DFT results

Formula	System	Theory	Remark	ΔE_seg of the lowest-energy segregation site vs. the most stable bulk W site (negative = favourable) [eV]
Co at the Σ7 (321)[-111] symmetric tilt grain boundary in bcc W	1.06 solute atoms per nm²	RPBE	the same calculation in r2SCAN missed its lab check	-1.12